First-principles data

Calculations on migration of the Cr interstitial in tungsten mononitride (WN) [Pm-3m] with PBEsol on r²SCAN geometries yield a magnetic moment of Cr (at the transition state) of 1.22 μB.
With transition-state theory with Eckart tunneling on PW6B95-D3(BJ)//ωB97X-D3(BJ), we obtain for the gas-phase protolysis Ni(CH2CHCH2)Cp + PH3 → Ni(PH2)Cp + CH3CHCH2 (remark: the same calculation in ωB97M-V missed its lab check on rates; needs a change of spin, so may be far slower) a log10 of the rate constant in cm³ molecule⁻¹ s⁻¹ (100 °C, singlet path, high-pressure limit) of -23.7, a log10 of the rate constant in cm³ molecule⁻¹ s⁻¹ (200 °C, singlet path, high-pressure limit) of -21.7, a log10 of the rate constant in cm³ molecule⁻¹ s⁻¹ (300 °C, singlet path, high-pressure limit) of -20.3 and a log10 of the rate constant in cm³ molecule⁻¹ s⁻¹ (400 °C, singlet path, high-pressure limit) of -19.2.
Calculations on a Si3≡Si• dangling bond near the Al₂O₃/Si(001) interface (0.5 Å into the Si from interface 2, the lower (001) face of Si against Al2O3, total charge 0, reaction: Si-H + H2O → Si-OH + H2) with HSE06 + transition-state theory with a kT/h prefactor (remark: one path at one site in one model; not checked against measurements) yield a log10 of the zero-point-corrected reverse rate per second (at 125 °C) of -14.1 and a log10 of the zero-point-corrected reverse rate per second (at 400 °C) of -2.8.
With CCSD(T)//ωB97X-D3(BJ), we obtain for the gas-phase insertion reaction of GeH₂ with SiBr₄ giving GeH₂BrSiBr₃ a reaction enthalpy at 298 K of -177.2 kJ/mol.
Calculations on an In atom (bonded to 5 O; 3.86 Å from the defect) at an O vacancy (charge +2; the missing O was bonded to 2 In and 1 Ga; nearest metals In at 1.4 Å, In at 2.5 Å, Zn at 2.9 Å, Ga at 3.0 Å and Zn at 3.3 Å) in a-In–Ga–Zn–O with cation ratio In:Ga:Zn = 5:1:3 with LAK on r²SCAN geometries (remark: such values missed their lab check, which had only other elements; a learned potential made the glass; includes a lasting rearrangement of the glass) yield a quadrupole coupling C_Q of ¹¹⁵In of 248 MHz.
Calculations on the point defect Mo_Zn in zinc oxide (ZnO) (charge +3, spin 1/2, about Cs symmetry, nucleus: O with 1 Mo at 1.96 Å and 3 Zn at 2.09 to 2.13 Å, 1.96 Å from the atom with the most spin) with HSE06 yield an isotropic ¹⁷O hyperfine coupling a of -2.11 MHz, an axial ¹⁷O hyperfine coupling b (A∥ = a + 2b) of -10.2 MHz, a quadrupole coupling eQVzz/h of ¹⁷O of 1.63 MHz, a field-gradient asymmetry η of 0.39, a net spin on the atom (in its Voronoi cell) of 0.059 electrons and a net p spin on the atom (in its PAW sphere) of 0.032 electrons.
With ωB97M-V/SMD//B3LYP-D4, we obtain for the aqueous cleavage of the Si-O bond of SiH2(GeH3)-OH (a cluster model of SiGe) by OH⁻ (3 further explicit waters, etchant at 1 mol/L, associative path) (remark: this method missed its lab check) an electronic energy of the reactant complex relative to the separated reactants of -74.2 kJ/mol, an electronic energy of the first transition state relative to the separated reactants (Si-O forms) of -27.9 kJ/mol, an electronic energy of the intermediate relative to the separated reactants (adduct) of -67.0 kJ/mol, an electronic energy of the second transition state relative to the separated reactants (Si-O breaks and H transfer) of -30.3 kJ/mol and an electronic energy of the product complex relative to the separated reactants of -74.1 kJ/mol.
With r²SCAN, we obtain for the point defect Tc_Ti in rutile (titanium dioxide) (M_tot = 0 μ_B at q = +3, M_tot = 1 μ_B at q = +2) (remark: depends on the cell's size; this method missed its lab check) a transition level above valence band (+3/+2) of 0.66 eV and a transition level below conduction band (+3/+2) of 1.56 eV.
Calculations on the gas-phase insertion MoH2(EtCp)2 + SiH2 → MoH(EtCp)2(SiH3) with ωB97X-D3(BJ) yield a Mo-H distance (broken bond, in the product) of 3.40 Å, a Mo-H Mayer bond order (broken bond, in the product) of 0.03, a Mo-Si distance (new bond in the product) of 2.48 Å, a Mo-Si Mayer bond order (new bond in the product) of 0.90, a Si-H distance (new bond in the product) of 1.50 Å and a Si-H Mayer bond order (new bond in the product) of 0.92.
With transition-state theory on rev-vdW-DF2//r²SCAN+rVV10, we obtain for the reaction H2 → H* + H* (dissociative adsorption) on pristine Al(111) surface (in-plane supercell area 1.10 nm²) (remark: r2SCAN+rVV10 missed its lab check on barriers) a log10 of the rate of crossing the barrier in s⁻¹ (from the gas at 1 Torr, per free site, 100 °C) of -8.4, a log10 of the rate of crossing the barrier in s⁻¹ (from the gas at 1 Torr, per free site, 200 °C) of -5.8, a log10 of the rate of crossing the barrier in s⁻¹ (from the gas at 1 Torr, per free site, 300 °C) of -4.0 and a log10 of the rate of crossing the barrier in s⁻¹ (from the gas at 1 Torr, per free site, 400 °C) of -2.7.
Calculations on a free-standing (001) slab of tetragonal (P42/nmc) Hf₀.₅Zr₀.₅O₂ with 8 cation layers (Miller indices referred to a 3.6 × 3.6 × 5.2 Å cell, alternating Hf and Zr planes, 2 O each replaced by 2 F per surface per 26 Å² cell) with r²SCAN+rVV10 (remark: not checked against measurements; it may have no barrier to the lower form; only metastable) yield an effective coordination number in cation layer 1 (counted from the face with the higher vacuum level) of 6.5, an effective coordination number in cation layer 2 (counted from the face with the higher vacuum level) of 6.9, an effective coordination number in cation layer 3 (counted from the face with the higher vacuum level) of 7.0, an effective coordination number in cation layer 4 (counted from the face with the higher vacuum level) of 7.0, an effective coordination number in cation layer 5 (counted from the face with the higher vacuum level) of 7.0 and an effective coordination number in cation layer 6 (counted from the face with the higher vacuum level) of 7.0.
With ωB97X-D3(BJ), we obtain for the Co(CH₂CHCH₂)(CO)₃ + H₂O₂ → Co(OOH)(CO)₃ + CH₃CHCH₂ TS (protolysis, gas phase) (reaction path with spin multiplicity 3) a Co-C distance (breaking bond) of 2.24 Å, a Co-C Mayer bond order (breaking bond) of 0.64, a H-O distance (breaking bond) of 1.21 Å, a H-O Mayer bond order (breaking bond) of 0.44, a Co-O distance (forming bond) of 2.20 Å and a Co-O Mayer bond order (forming bond) of 0.31.